Calculated properties

optPBE-vdW gives C2H5PO2 (P1) (at a pressure of 4 GPa) a V/N of 8.3 A^3/atom. PET-OMAD-S (machine-learned potential) gives Ca2Ga2O5 (Ima2) ([010] axis strained uniaxially by +1.2%) a V/N of 12.1 A^3/atom. PET-OMat-S (machine-learned potential) gives YTi2N3 (I4/mmm) (under biaxial strain of +1% in the (001) plane) a V/N of 11.5 A^3/atom. PET-OMat-S (machine-learned potential) predicts that Zr3TaPt4Pd8 (I4/mmm) has a V/N of 16.2 A^3/atom. DFT-PBEsol gives Sc3YN2 (P6_3/mmc) a V/N of 16.4 A^3/atom. DFT (r2SCAN) predicts that Y4SnSbS2 (P2/m) (under biaxial strain of -0.8% in the (010) plane) has a V/N of 25.4 A^3/atom. rVV10 gives C4H5N3Se (P-1) (at a pressure of 3 GPa) a V/N of 9.5 A^3/atom. SevenNet-0+D3(BJ) (machine-learned potential) gives Cs2La2TeSe3 (P3m1) a V/N of 36.9 A^3/atom.